First-principles data

| Compound | Theory | Minimum Ru-Ru bond length between adsorbate and surface [Å] | Shortest O–Ru bond length between adsorbate and surface [Å] | max. Ru-O bond length (adsorbate) [Å] |
|---|---|---|---|---|
| RuO3_ads on ruthenium (10-11) | rev-vdW-DF2 | 2.45 | 2.02 | 2.02 |